Fe in No. 229 (in tension along [111], other stresses relaxed) was studied in PBEsol (remark: past the first instability in PBEsol), where its strain energy at 25% tensile strain equals 322.2 meV atom⁻¹, its strain energy at 27.5% tensile strain equals 371.6 meV atom⁻¹, its strain energy at 30% tensile strain equals 421.1 meV atom⁻¹, its strain energy at 32.5% tensile strain equals 470.1 meV atom⁻¹ and its strain energy at 35% tensile strain equals 518.1 meV atom⁻¹. Within HSE06, migration of the gold interstitial in alpha-quartz SiO2 in No. 154 (path: the lowest for long-range travel along one line, charge +1) (remark: a rival form or path lies close; not checked against measurements) is found to have a ΔV_m (> 0 if the migration barrier rises under compression) of 4.9 Å3, a rate of change of the diffusion barrier with equibiaxial tensile strain in the (001) plane of -21 meV/%, a minimum strain derivative of the migration barrier over orientations, uniaxial stress along [100] (tensile strain positive) of -41 meV/% and a max. dE_m/dε over orientations (uniaxial stress ∥ [100], tensile ε > 0) of 19 meV/%. An In atom (bonded to 5 O; 3.65 Å from the defect) at interstitial H (charge -1; as H on metal; nearest metals Zn at 1.7 Å, Zn at 1.9 Å, Zn at 2.1 Å, Ga at 2.7 Å and Zn at 2.7 Å) in InGaZnO4 in a low-density amorphous state at 5.53 g/cm³ was studied in LAK on r2SCAN geometries (remark: such values missed their lab check, which had only other elements; a learned potential made the glass; usually not the lowest form at this charge; the sign means little, as η is near 1), where its ¹¹⁵In quadrupolar coupling constant C_Q equals 222 MHz. the aqueous equilibrium [Sb(OH)4]⁻ + C6H6O2 ⇌ [Sb(C6H4O2)(OH)2]⁻ + 2 H2O (ligand, in any protonation state: catecholate) was studied in DLPNO-CCSD(T)/CBS//B3LYP-D4 plus ωB97M-V/SMD solvation with no outer waters (remark: not checked against measurements, and ωB97M-V/SMD's mean absolute error on binding constants is 8.1 log units), where its log K at 25 °C equals 10.9. Within HSE06 (partly with r2SCAN force constants) + T-matrix and Boltzmann transport, an aluminum interstitial defect in diamond cubic Si (charge +1, no free-carrier scattering) (remark: the same calculation in r2SCAN missed its lab check on dopants that give free carriers; from a small supercell, whose images affect the defect strongly) is found to have a lattice thermal conductivity at room temperature for a defect concentration of 1 × 10¹⁷ cm⁻³ of 174 W m-1 K-1, a k_L (300 K, defect conc. 1e18 cm⁻³) of 172 W m-1 K-1, a phonon contribution to the thermal conductivity at room temperature with 1 × 10¹⁹ defects per cm³ of 160 W m-1 K-1, a lattice thermal conductivity κ_L (300 K, 1e20 defects/cm³) of 112 W m-1 K-1 and a κ_L at room temperature with 1 × 10²¹ defects/cm³ of 54.4 W m-1 K-1. Within r²SCAN, interstitial O in a non-crystalline In-Ga-Zn mixed oxide (In:Ga:Zn = 2:1:3 by moles of metal) (at a site where it rests at charge 0 as a peroxide ion, with O bonded to In at 2.15 Å, In at 2.27 Å, and O bonded to Zn at 1.93 Å, Zn at 2.07 Å) (remark: a learned potential made the glass; not checked against measurements, and a related check on crystals missed; one site in one model) is found to have a (0/−2) CTL above the VBM of 0.45 eV. the elementary step *CH3CH2CH → *CH3CH2C + *H over Sc/Si-terminated ScSi(010) (lattice parameters ordered c < a < b) was studied in RPBE//rev-vdW-DF2 (remark: not checked against measurements; the program warned about an electronic state), where its ΔE of reaction with adsorbates at infinite separation equals -0.20 eV. C on N's site next to C on Si's site in β-Si3N4 in P63/m (charge 0, spin 1/2, on the N site with 3 Si at a mean 1.73 Å, about Cs symmetry, nucleus: C with 3 N at 1.53 to 1.54 Å and 1 C at 1.55 Å, part of the defect, 1.55 Å from the atom with the most spin) was studied in r2SCAN on HSE06 geometries (remark: in a test radical the isotropic part was over 25% off the all-electron value), where its A_iso(¹³C) equals -31.4 MHz and its ¹³C anisotropic hyperfine parameter b (A∥ = a + 2b) equals 0.47 MHz. Si substituting for Al at the coincidence interface of Al-terminated θ-CuAl2(001) with TiN(001) (one solute atom per 0.72 nm², matched at 1:4 surface cells, rotated by 0°, TiN strained by 0.3% and 0.3%) was studied in r²SCAN (remark: not checked against measurements; an idealized interface, with no sites tried inside the TiN), where its impurity segregation energy to the cleaved TiN face from substitutional solution in bulk CuAl2 (negative favours segregation) equals 0.97 eV. Within r²SCAN, a substitutional strontium impurity at the germanium site in zinc blende Ge0.5Si0.5 in No. 216 is found to have a number of unpaired electrons in the 0 charge state of 0.0, a number of unpaired electrons in the -1 charge state of 1, a number of unpaired electrons in the -2 charge state of 0.0 and an on-site magnetic moment of Sr in the -1 charge state, integrated over the PAW sphere of 0.06 μ_B. Within rev-vdW-DF2, the reaction MoH2(Cp)* → MoH2* + (Cp)* on Mo(321) (remark: this method missed its lab check; the barrier may be far too high, as the path may not begin at the reactant's lowest pose; DFT didn't follow the whole path) is found to have a forward activation barrier from the adsorbed reactant of 1.35 eV. gaseous Si(SiMe3)Cl3 (name: trichloro(trimethylsilyl)silane) was studied in ωB97X-D3(BJ), where its energy of zero-point vibrations equals 3.217 eV.